Simulation summary

1. bare amorphous HfO₂ surface, reaction [C4H9S]* + Ru(tmm)(CO)3 → [C4H9S]Ru(tmm)(CO)2* + CO (Ru(tmm)(CO)3 = tricarbonyl(trimethylenemethane)ruthenium) at a full inhibitor layer of butanethiol (bound by BuSH → C4H9S* + H*; 0.8 per nm²), in-plane cell area 1.19 nm², pressure of the gas 10 Pa: transition-state theory on HSE06-D3(BJ)//r²SCAN+rVV10 (remark: not checked against measurements; an unconfirmed saddle; one patch of a glass that a learned potential made; with estimated vibrations) log₁₀ of the net reaction rate per surface site (s⁻¹) at 150 °C, side reactions ignored -8.7, log₁₀ of the net reaction rate per surface site (s⁻¹) at 250 °C, side reactions ignored -6.0, log₁₀ of the net reaction rate per surface site (s⁻¹) at 350 °C, side reactions ignored -5.0
2. clean TiN(100) surface, reaction C4H11O3Si* + H2 → Si(nBu)(OH)3 + H* at a full inhibitor layer of butyltrihydroxysilane (bound by Si(nBu)(OH)3 → SiC4H11O3* + ½ H2; 5.6 per nm²), in-plane cell area 1.78 nm²: r²SCAN+rVV10 (remark: this method missed its lab check on layers' densities and losses; a higher saddle may lie on the way) energy barrier with respect to the adsorbed state 2.85 eV, transition-state level, with the zero of energy at the separated reactants 2.82 eV